Simulation summary

Calculations on substitutional Ga on an As site near the Al2O3/GaAs(001) interface with As-terminated GaAs (3.4 Å into the GaAs from interface 2, the lower As-terminated (001) face of GaAs against Al2O3, at a site bonded to 4 Ga, Fermi level at the VBM of GaAs, against α-Ga and grey As) with HSE06 hybrid DFT (remark: one site in one model; a hybrid's energy for a metal is a doubtful reference; not checked against measurements) yield an E^f (q = -1) of 2.54 eV and an E^f (q = -2) of 3.36 eV. Calculations on CHCCCHO adsorbed on Ir(100) with RPBE//rev-vdW-DF2 (remark: the same calculation in rev-vdW-DF2 missed its lab check) yield a formation energy referenced to gas-phase CH4, H2O and H2 of 6.22 eV. With RPBE//rev-vdW-DF2, we obtain for Hf(CH3NCH2)(N(CH3)2)2Cp adsorbed on Si-terminated HfSi(210) (axes b < c < a) (remark: the same calculation in rev-vdW-DF2 missed its lab check) an energy of formation from Hf(s), CH4(g), NH3(g) and H2(g) of 12.28 eV. Calculations on HCOO_ad on the molybdenum (321) facet already bearing Cp ligands at a surface density of 2.4 nm⁻² (surface cell area 1.67 nm²) with optB88-vdW//rev-vdW-DF2 (remark: the same calculation in rev-vdW-DF2 missed its lab check on clean surfaces; the layer has a lower arrangement that the search missed) yield a formation energy referenced to gas-phase H2O, CH4 and H2 of -0.48 eV. With RPBE//rev-vdW-DF2, we obtain for CH3NCH2CH(CH3)O adsorbed on Al/Cu-terminated θ-CuAl2(101) (remark: the same calculation in rev-vdW-DF2 missed its lab check) an E_form using CH4, NH3, H2O and H2 gases as references of 3.91 eV. With RPBE//rev-vdW-DF2, we obtain for adsorbed Al(CH3)2 on RhAl(110) (mixed Al/Rh termination, Al precoverage 15.8 nm⁻²) (surface cell area 1.01 nm²) (remark: the same calculation in rev-vdW-DF2 missed its lab check on clean surfaces) an energy of formation from Al(s), CH4(g) and H2(g) of 1.25 eV and a ΔE_ads relative to the clean surface (positive = weaker adsorption) of 0.63 eV. With HISS, we obtain for O_i near the a-Al2O3/a-SiO2 interface (d = 2.0 Å from interface 1 (a-Al2O3 side), Al_1O_1 neighbour shell at q = +1, Al_3 at q = -2, E_F = E_V of a-Al2O3, O2 molecule reservoir) (remark: one site in one model; includes a wider rearrangement of the stack; not converged with the cell's size; not checked against measurements) an E^f (q = 0) of 0.60 eV. With RPBE//rev-vdW-DF2, we obtain for CH2 on Si-terminated IrSi(011) (cell axes b < a < c) pre-covered with 7.6 Si/nm² (surface cell area 1.57 nm²) (remark: the same calculation in rev-vdW-DF2 missed its lab check on clean surfaces) a ΔE_form (ref. CH4(g) and H2(g)) of 0.16 eV and a ΔE_ads relative to the clean surface (positive = weaker adsorption) of -1.00 eV. With optB88-vdW//rev-vdW-DF2, we obtain for adsorbed CH2 on Al3Sc(111) (mixed Al/Sc termination, CH3 precoverage 8.6 nm⁻²) (surface cell area 1.16 nm²) (remark: the same calculation in rev-vdW-DF2 missed its lab check on clean surfaces) a ΔE_form (ref. CH4(g) and H2(g)) of 1.14 eV and a ΔE_ads relative to the clean surface (positive = weaker adsorption) of 0.78 eV. With HSE06 hybrid DFT, we obtain for an O vacancy near the interface of monoclinic ZrO2(001) on amorphous SiO2 (0.6 Å into the amorphous SiO2 from interface 2, at a site bonded to 1 Si + 1 Zr, Fermi level at the VBM of monoclinic ZrO2, against O2 molecules) (remark: one site in one model; not checked against measurements) an E^f (q = +1) of 2.28 eV, an E^f (q = 0) of 5.50 eV, an E^f (q = -1) of 10.44 eV and an E^f (q = -2) of 15.98 eV. Calculations on O interstitial near the Si(111) interface with SiO2 (distance 5.6 Å into a-SiO2 from interface 2, bonding: 2 Si (charge 0), 2 Si (charge -2), E_F = VBM of Si, referenced to O2 molecules) with r2SCAN meta-GGA (remark: one site in one model; the defect moves or rebonds away from this site; not checked against measurements) yield an E^f (q = 0) of 1.35 eV and an E^f (q = -1) of 1.14 eV. Calculations on Zn on Si's site near the interface of amorphous SiO2 on amorphous InGaZnO4 (model 2) (1.9 Å into the amorphous SiO2 from interface 2, at a site bonded to 4 O, Fermi level at the VBM of amorphous InGaZnO4, against hcp Zn and Si) with HISS (remark: one site in one model; includes a wider rearrangement of the stack; not converged with the cell's size; a hybrid's energy for a metal is a doubtful reference; not checked against measurements) yield an E^f (q = -2) of 12.09 eV. Calculations on N on Si's site near the interface of pseudomorphic Si0.75Ge0.25 on Si(001) (3.7 Å into the Si from interface 1, at a site bonded to 4 Si, Fermi level at the VBM of Si0.75Ge0.25, against N2 molecules and Si) with HSE06 hybrid DFT (remark: one site in one model; not checked against measurements) yield an E^f (q = +1) of 1.55 eV, an E^f (q = 0) of 1.72 eV and an E^f (q = -1) of 2.34 eV. With r2SCAN meta-GGA, we obtain for interstitial H near the interface of Al2O3 on cation-terminated In0.5Ga0.5As(001) (0.4 Å into the amorphous Al2O3 from interface 1, the upper cation-terminated (001) face of In0.5Ga0.5As against Al2O3, bonded to 1 O at charge +1, bonded to 1 In at charge -1, Fermi level at the VBM of In0.5Ga0.5As, against H2 molecules) (remark: one site in one model; not checked against measurements) an E^f (q = +1) of -0.43 eV. With optB88-vdW//rev-vdW-DF2, we obtain for NiCl adsorbed on Al/Ni-terminated NiAl(110) precovered with 22.4 Ni per nm² (0.94 nm² cell) (remark: the same calculation in rev-vdW-DF2 missed its lab check on clean surfaces; the surface itself rearranges; the layer rearranges into a higher form than its reference, and a lower one may exist; an adsorbed state may be short-lived) an energy of formation from Ni(s), HCl(g) and H2(g) of -1.47 eV and a ΔE_ads relative to the clean surface (positive = weaker adsorption) of -0.88 eV. Calculations on HCOO on the Ru(0001) surface at a 2,3-dimethyl-1,3-butadiene precoverage of 1.3 molecules nm⁻² (1.59 nm² cell, dmbd: 2,3-dimethylbutadiene) with rev-vdW-DF2 (remark: this method missed its lab check on clean surfaces) yield a formation energy referenced to gas-phase H2O, CH4 and H2 of 0.60 eV.